First-principles data

Within SevenNet-l3i5 (machine-learned potential), a (010) slab of WMo₂ (Fmmm) (8.9-Å-thick slab) is found to have a surface energy of 2.8 J/m2.
Within PBE, a (11-20) slab of hexagonal close-packed Pt (5.5-Å-thick slab) is found to have a surface energy of 1.8 J/m2. Experimentally, Pt (Fm-3m) has a mean surface energy of 2.28 J/m² (at the melting point).
The (110) surface of galena (PbS) (Fm-3m) (10.6 Å film) was studied in PBE, where its surface energy equals 0.5 J/m2.
Within revPBE, a (110) slab of tetragonal CrB (4.1-Å-thick slab) (remark: doubtful) is found to have a surface energy of 2.9 J/m2.